At the r2SCAN level, non-polar orthorhombic HfO2 (space group Pbcn) doped with 6.25 cat.% Y and charge-balanced by oxygen vacancies on 1.56% of oxygen sites (ε_xx = ε_yy = -3% referred to the polar phase's (001) plane, this phase's own lowest-energy orientation, one SQS realization, Hf30Y2O63) (remark: not checked against measurements) shows a total energy difference with respect to the Pca2_1 ferroelectric film of -15.0 meV per formula unit.
According to RPBE on r2SCAN geometries, vacancy-mediated Rh diffusion in V2N [P-31m, No. 162] (substituting for V, as a complex with a vacant V site) (remark: not checked against measurements) has an impurity–vacancy binding energy (positive if attractive) of 0.43 eV.
According to DD-r2SCAN, a complex of Si at the Ge position and Ga at the Ge position in rutile GeO2 [P42/mnm, No. 136] (lowest-energy configuration for each charge state) (remark: the supercell may bias an open shell's anisotropy; not checked against measurements) has a slope of the defect formation energy versus biaxial strain in the (001) plane (tensile positive) for charge state 0 of -1 meV/% and a formation energy change per unit tensile strain under [100] uniaxial stress, defect charge 0 of 0 meV/%.
According to r2SCAN+rVV10, monoclinic (P21/c) Hf0.75Zr0.25O2 with Ge on 3.12% of the cation sites (stress-free, one quasi-random Hf23Zr8GeO64 cell) has an average effective coordination number of Ge of 5.7, an average bond length of Ge of 1.934 Å, an average effective coordination number of Hf of 6.7, an average bond length of Hf of 2.124 Å, an average effective coordination number of Zr of 6.7 and an average bond length of Zr of 2.134 Å.